Calculated properties

Calculations on Fe on Ga's site next to interstitial Be in wurtzite GaN in P63mc (charge +1, spin 2, about Cs symmetry, nucleus: Ga with 4 N at 1.94 to 1.95 Å, 2.9 Å from the atom with the most spin) with r2SCAN on HSE06 geometries (remark: the isotropic part lacks core polarization; in a test radical the isotropic part was over 25% off the all-electron value) yield an isotropic hyperfine parameter a(⁶⁹Ga) of 7.41 MHz and a ⁶⁹Ga anisotropic hyperfine parameter b (A∥ = a + 2b) of 0.88 MHz.

Calculations on a substitutional Au impurity at the Ga site in beta-Ga2O3 in C2/m, No. 12 (charge +1, spin 1/2, on the Ga site with 6 O at a mean 2.00 Å, about C1 symmetry, nucleus: Ga with 6 O at 1.91 to 2.15 Å, 3.13 Å from the atom with the most spin) with HSE06 (remark: the isotropic part lacks core polarization) yield an isotropic hyperfine parameter a(⁶⁹Ga) of -37.1 MHz and a ⁶⁹Ga anisotropic hyperfine parameter b (A∥ = a + 2b) of 0.78 MHz.